Computed values

clean (110) surface of tungsten in comparison with amorphous SiO2 bearing 4.1 OH per square nanometer, initial uptake of (2,4-dimethylpentadienyl)(ethylcyclopentadienyl)ruthenium with no inhibitor, P_prec = 10 Pa by transition-state theory on optB88-vdW//r2SCAN+rVV10 (no better than guessing on published processes) (remark: r2SCAN+rVV10 missed its lab check on sticking probabilities; first steps on ideal surfaces, not a film's selectivity; one patch of a glass that a learned potential made; the slab has a lower form; this approach missed its lab check on selectivity; uptake on SiO2 is rough; uptake on W(110) may be too high) → log10 of the uptake rate on W(110) over that on SiO2 (250 °C) 4.3, log10 of the uptake rate on W(110) over that on SiO2 (350 °C) 3.4